First-principles data

lithium niobite (P63/mmc, #194) by DFT-HSE06 => calculated E_g^dir 2.408 eV
Mg2GeSiN4 (I-4, #82) by DFT-r2SCAN => calculated E_g^dir 4.160 eV
InHg2RbSe4 (I222, #23), fixed CsHg2InSe4 cell by RS-DDH => calculated E_g^dir 2.838 eV
RhTiLiGe (F-43m, #216) by DFT-HSE06 => calculated E_g^dir 2.306 eV
AgGaGeS4 (I-4) by DFT-PBEsol => calculated E_g^dir 1.921 eV [lab value: AgGaGeS4 (Fdd2): band gap 2.8 eV]
ThLi2K2O4 (C2/m, #12), (001)-plane biaxial strain: -2.25%, cell clamped out of plane by M08-SO => calculated E_g^dir 6.840 eV
LuSb2O4Cl (P4/mmm, #123) by DFT-HSE06 => calculated E_g^dir 2.459 eV
In4Se3S (R3m, #160), -0.5% uniaxial deformation along [11-20] by HSE06+D3(BJ) => calculated E_g^dir 1.279 eV, ΔE vs. the undeformed cell 0.143 meV per atom, uniaxial stress (tension positive) -0.333 GPa